formula  symmetry  case  theory  remark  energy of substitution [eV]
Pt2 Se10 Ta2 Zr1  P3m1, trigonal  Sb on the Pt site (Sb_{Pt}) (site 2 of 2), on 1 of 6 sublattice sites  MACE-MPA-0 (machine-learned potential)  doubtful: it includes the strain energy of another functional's geometry  0.80
B2 Ga1 P3  P3m1, trigonal  Zn on the Ga site (Zn_{Ga}) (site 1 of 2), on 1 of 8 sublattice sites  r²SCAN  -  -0.03